Crystal & System & Theory & Remark & Hydrogen binding energy at ε$_{F}$ = ε$_{VBM}$(Si), taking interstitial H at a depth of 7.1 Å in Si as the reference (positive when binding is favourable) [eV] & H binding energy referenced to an interstitial site 7.1 Å inside the Si (Fermi level at the center of the Si bandgap, positive if favorable) [eV] & Binding energy relative to interstitial H at a depth of 7.1 Å in the Si (positive if bound) with the Fermi level at the Si conduction band minimum [eV] \\
\hline
H-decorated Au_Si near the (001) Si–SiO$_{2}$ interface & 3.6 Å from interface 1 on the Si side & hybrid DFT (HSE06) & one site in one model; not checked against measurements & 1.02 & 1.55 & 1.18 \\